DFT results

When Pt3Ru (P4/mmm) is calculated with WC (remark: doubtful), the average electron speed at the Fermi level is 3.478 10⁵ m/s. We ran MACE-MPA-0 (machine-learned potential) on Ni2ScZr (P4/mmm) and found that its single-crystal elastic constant C44 is 36.21 GPa, its VRH Poisson's ratio is 0.341, its speed of sound (longitudinal, polycrystalline) is 5.046 km s⁻¹, its v_t (polycrystal) is 2.481 km s⁻¹ and its Θ_D (elastic) is 325.6 K.